{"compound": "W(110) with a (2×1) overlayer of 0.5 ML O in threefold hollow sites", "system": "reaction MoO2Cl2 → MoO2Cl* + Cl* at a full inhibitor layer of aniline (bound by aniline → C6H6N* + ½ H2; 3.5 per nm²), in-plane cell area 1.70 nm²", "method": "optB88-vdW//r²SCAN+rVV10", "remark": "not checked against measurements; the top may be a constrained point on the way into the layer", "apparent activation energy relative to the separated reactants [eV]": 0.13, "TS energy on the inhibited surface relative to that on the uninhibited surface, each at its best site [eV]": 1.92}